DFT results

r2SCAN with spin–orbit coupling predicts that C<sub>17</sub>H<sub>13</sub>NO<sub>4</sub> (P2<sub>1</sub>) has a r2SCAN gap with the coupling of 2.89 eV.
r2SCAN+rVV10 gives barium triselenide (P-42<sub>1</sub>m) a distance to the next valence band of 0.00 eV.
DFT-r2SCAN predicts that CaYPd<sub>2</sub>Al<sub>4</sub> (Amm2) has an elastic constant (C11) of 129 GPa, an elastic constant (C12) of 79.4 GPa, an elastic constant (C13) of 37.0 GPa, an elastic constant (C22) of 164 GPa, an elastic constant (C23) of 62.2 GPa and an elastic constant (C33) of 95.7 GPa.
r2SCAN+U predicts that Zn<sub>2</sub>FeWO<sub>6</sub> (P1) has a mean Bader basin volume (Zn) of 9.5 Å³, a mean Bader basin volume (Fe) of 9.4 Å³, a mean Bader basin volume (W) of 8.6 Å³ and a mean Bader basin volume (O) of 12.0 Å³.